1. α-aluminium oxide, complex of a H interstitial and a Zn-on-Al substitution, charge -1, spin 1/2, about C3 symmetry, nucleus: H with 1 Zn at 1.77 Å and 1 Al at 1.95 Å, part of the defect and with the most spin: DFT-HSE06 (remark: this charge is never the stable one) principal ¹H hyperfine value (smallest in size) 1357 MHz, principal ¹H hyperfine value (middle in size) 1357 MHz, principal ¹H hyperfine value (largest in size) 1376 MHz
2. hafnium dioxide (Pca21, #29), complex of a H interstitial and an Y-on-Hf substitution, charge -1, spin 1/2, about C1 symmetry, nucleus: H with 1 O at 1.53 Å, 2 Hf at 2.18 to 2.39 Å and 1 Y at 2.39 Å, part of the defect and with the most spin: DFT-HSE06 (remark: this charge is never the stable one; the electron may be partly the host's own) principal ¹H hyperfine value (smallest in size) 771 MHz, principal ¹H hyperfine value (middle in size) 774 MHz, principal ¹H hyperfine value (largest in size) 796 MHz
3. baddeleyite (zirconium oxide), complex of a H interstitial and an Al-on-Zr substitution, charge +1, spin 1/2, about C1 symmetry, nucleus: H with 1 O at 0.97 Å, part of the defect, 3.08 Å from the atom with the most spin: DFT-HSE06 (remark: a lower, rearranged state exists) principal ¹H hyperfine value (smallest in size) -1.65 MHz, principal ¹H hyperfine value (middle in size) 3.67 MHz, principal ¹H hyperfine value (largest in size) -4.29 MHz